DFT results

InGeTe3 (R-3, #148), 2D form, number of layers: 2; DFT-LDA; ionization potential 5.44 eV
Pb5STe4 (C2/m), (010) surface, 9.0 Å film; r2SCAN+rVV10; ionization potential 4.79 eV
(100)-oriented Al2BAs3 surface (Imm2, #44), d_slab = 11.2 Å; LAK; ionization potential 5.46 eV
(010)-oriented ZnGePAs surface (Cc, #9), d_slab = 3.9 Å; r2SCAN+D3(BJ); ionization potential 5.68 eV
(100)-oriented In2Al3P2As3 surface (Imm2, #44), d_slab = 8.1 Å; r2SCAN+D4; ionization potential 5.37 eV
BeCN2, slab model of the (100) surface, thickness ≈ 9 Å, indices referred to the ordered cell, Si substituted for the outermost C; DFT-LDA; ionization potential 5.32 eV
Y2CN2O2 (P-3m1), (11-20) surface, 5.5 Å film; HSE12; ionization potential 5.29 eV
(010)-oriented Ag2CdSiS3Se surface (Cm, #8), d_slab = 15.7 Å; hybrid DFT (HSE06); ionization potential 6.51 eV
(100)-oriented Tl2HgGeTe4 surface (I-42m, #121), d_slab = 8.3 Å; DFT (PBEsol); ionization potential 5.14 eV
(010)-oriented FrSeO2F surface (P21/m, #11), d_slab = 9.9 Å; r2SCAN+D3(BJ)-ATM; ionization potential 6.78 eV
(11-20)-oriented HgBiAs surface (R3m, #160), d_slab = 8.0 Å; DFT (r2SCAN); ionization potential 4.53 eV
(100)-oriented In2GaAs2Sb surface (I-4m2, #119), d_slab = 8.6 Å; DFT (PBEsol); ionization potential 4.59 eV
AlBP2 (Pmn21), (100) surface, 5.2 Å film; DFT (r2SCAN); ionization potential 5.69 eV
(010)-oriented Cd3HgS3Se surface (Cm, #8), d_slab = 6.3 Å; HSEsol; ionization potential 6.49 eV
AcAt3, slab model of the (0001) surface, t ≈ 12 Å, outermost At atoms replaced with Cl; hybrid DFT (HSE06); ionization potential 5.29 eV
(110)-oriented BaYAgSe3 surface (Cmcm, #63), d_slab = 12.1 Å; DFT-LDA; ionization potential 4.84 eV
(11-20)-oriented LaScO3 surface (P-6m2, #187), d_slab = 17.8 Å; DFT (PBEsol); ionization potential 4.86 eV
InSiTe3 (C2/m, #12), 2D form, 1 ML; r2SCAN+D3(BJ); ionization potential 5.48 eV
(010)-oriented ordered Mg0.5Cd0.5O surface (Pmmn, #59), d_slab = 9.0 Å; hybrid DFT (HSE06); ionization potential 5.73 eV
(100)-oriented ordered Ge0.4Si0.6 surface (C2/c, #15), H-terminated 8.7 Å slab; N12-SX; ionization potential 5.34 eV
Sr3SeTe2 (Immm), (001) surface, 20.6 Å film; DFT (PBEsol); ionization potential 4.29 eV
(10-10)-oriented wurtzite CdO surface, d_slab = 12.6 Å; DFT-LDA; ionization potential 6.04 eV
(110)-oriented Sr2SiO4 surface (P21/m, #11), d_slab = 7.7 Å; DFT-LDA; ionization potential 4.04 eV
In3GaN2As2 (Cm), (010) surface, 5.7 Å film; EV93; ionization potential 4.60 eV
HfZr2TiS8 (P2, #3), 2D form, 1 ML; r2SCAN+D3(BJ); ionization potential 6.60 eV
(001)-oriented RbTlAu2I4 surface (I222, #23), d_slab = 8.7 Å; DFT (PBEsol); ionization potential 5.82 eV
(110)-oriented KCuH2 surface (C2/m, #12), d_slab = 16.6 Å; hybrid DFT (HSE06); ionization potential 3.71 eV
(100)-oriented Li5CuO4 surface (C2/m, #12), d_slab = 6.7 Å; DFT (PBEsol); ionization potential 5.52 eV
Mg2VBr6 (C2/m, #12), 2D form, 1 ML; DFT (r2SCAN); ionization potential 5.40 eV
alpha-Rb2Te (Pnma), (110) surface, 9.4 Å film; hybrid DFT (HSE06); ionization potential 3.55 eV [measured: Rb2Te (phase not stated): ionisation energy 3.7 eV (photoemission threshold)]
GaAlNSb (Cc), (010) surface, 7.5 Å film; HISS+SOC; ionization potential 4.89 eV
TlHF2, slab model of the (100) surface, roughly 9 angstroms thick, using the ordered phase's crystallographic axes; DFT-LDA; ionization potential 7.20 eV